- barium strontium zirconium oxide (BaSrZr<sub>2</sub>O<sub>6</sub>) [#44], +1% uniaxial strain parallel to [100]: DFT-r2SCAN unit-cell edge length a 5.952 Å, lattice parameter b 8.278 Å, lattice constant c 5.887 Å, volumetric mass density 5.764 g/cc, mean nearest-neighbor separation 2.206 Å, d<sub>min</sub>(O–first shell) 2.092 Å
- manganese mercury oxide (Mn<sub>4</sub>HgO<sub>5</sub>) [#87], magnetic ordering: ferromagnetic: DFT-r2SCAN total magnetic moment per atom 1.9 Bohr magnetons per atom